According to PBE0, Cu3AgSn2S4Se2 [P1, no. 1] (remark: doubtful: it includes the strain energy of another functional's geometry) has a ΔH_mix relative to Ag2SnS2Se (Cmc21) and Cu2SnS2Se (Cmc21) of 4.883 meV atom⁻¹.
According to GGA-PBEsol, CuAg3Sn2S4Se2 [P1, no. 1] has a ΔH_mix relative to Ag2SnS2Se (Cmc21) and Cu2SnS2Se (Cmc21) of 0.978 meV atom⁻¹.
At the r²SCAN level, CuAgSnS2Se [P21] shows a ΔH_mix relative to Ag2SnS2Se (Cmc21) and Cu2SnS2Se (Cmc21) of -1.212 meV atom⁻¹.